Computed values

DFT-r2SCAN run on (310) Co4Fe9 surface in I4/m, No. 87 finished: surface formation energy = 2.77 J/m2
DFT-r2SCAN run on Ba4Ti3TaO12 in P4/mmm, (110) surface finished: WF = 1.83 eV
DFT-HSE06 run on Zn2YLiS4 in P-3m1, No. 164 finished: calculated bandgap energy = 2.91 eV
DFT-r2SCAN run on Ag2AlSn3Ge3 in Pmma finished: total magnetic moment per atom = 0.00 μB/atom